Calculated properties

Within r2SCAN+rVV10, the band of the Hf-O stretch of OH bonded to two Hf (one mode per cell) at the reacting site after the step O-H* + MoO2Cl2 → O-MoO2Cl* + HCl on amorphous HfO<sub>2</sub> surface carrying 6.7 × 10¹⁴ OH/cm² (1.2 nm² supercell) (remark: such values missed their lab check in r2SCAN+rVV10; one small patch, and a learned potential made the glass; the product may have lower forms; less sure, as it couples to atoms that were held) is found to have a vibrational frequency in the harmonic approximation of 516 cm⁻¹.